Crystal; Space group; System; Theory; Result
orthorhombic K2NiF5; P212121; -; r²SCAN+U; "min ω_opt(Γ) over both magnetic orders 50 1/cm; spin-phonon shift at the Brillouin zone centre 1 1/cm"
cubic LuScRh2; Fm-3m; -; DFT (r2SCAN); r2SCAN resistivity of a square wire of width 8 nm at 300 K 18.5 μΩ·cm
Ba3CdIn2; P-3m1; pair: Cd In; a learned potential; "lowest two-atom swap energy from a machine-learned potential -0.03 eV; MLIP energy difference (most favourable other ordered configuration in a small cell minus this one) -12 meV per atom"
monoclinic Nd2V2O4(SeO3)4·H2O; C2/c; -; DFT (r2SCAN); "crystal density 4.52 g/cm³; energy relative to competing phases -13 meV per atom"
hexagonal YbGa3; P63/mmc; -; DFT (r2SCAN); electrical resistivity at 300 K 22.6 μΩ·cm
B2 AgCd; -; -; DFT (r2SCAN); magnetic moment per atom 0.00 Bohr magnetons per atom
tetragonal KCuTe2; I4/mmm; -; r²SCAN+rVV10; E_form -0.56 eV/atom
orthorhombic LiCaAg; Pnma; -; DFT (r2SCAN); volume per atom 23.7 Å³ per atom
trigonal Pb2(BO3)Br; P321; -; DFT (r2SCAN); volume per atom 20.9 Å³ per atom
CaRh2; Fd-3m; -; DFT (PBEsol); "electrical resistivity due to phonon scattering at 300 K along the least resistive direction 79.23 μΩ·cm; resistivity anisotropy ρ_max/ρ_min 1.00; phonon-limited electrical resistivity at 77 K from the Ziman formula 15.51 μΩ·cm; temperature coefficient of resistivity (TCR) due to electron-phonon scattering at 300 K 0.348 % per K; Drude relaxation time at 300 K 3.0 fs; ħω_p (PBEsol) 4.53 eV"
Rb2B4O7; Fdd2; -; r²SCAN+rVV10; E_form -2.54 eV/atom
tetragonal SrHg2Sn2; I4/mmm; -; DFT (PBEsol); E_form -0.38 eV/atom
trigonal Sn2(BO3)Br; P321; gap: HSE06, wavelength: 589, thickness: 500; r²SCAN+rVV10 with independent particles and HSE06's gap, at long wavelengths; "long-wavelength refractive index (IPA) 2.16; long-wavelength birefringence in the independent-particle approximation 0.079"
NiP3; Im-3; -; DFT (r2SCAN); "current spin polarisation (positive for majority spin) 0.0 %; min. plasma freq. over all directions 2.67 eV; highest Drude plasma frequency along any direction 2.67 eV; ρλ product 21.5 10⁻¹⁶ Ω m²; ρ × λ (best axis) 21.5 10⁻¹⁶ Ω m²; resistivity–mean free path product along the least favorable axis 21.5 10⁻¹⁶ Ω m²"
rhombohedral CaSn2P2; R-3m; -; DFT (r2SCAN); computed E_gap 0.00 eV
cubic Rb2RhInH6; Fm-3m; -; a calculation of effective masses (r²SCAN on HSE06's structure, without spin-orbit coupling); "energy separation between the VBM and the opposite-spin valence band edge 0.00 eV; average effective mass of the heavier carrier (r2SCAN) 0.36 m0"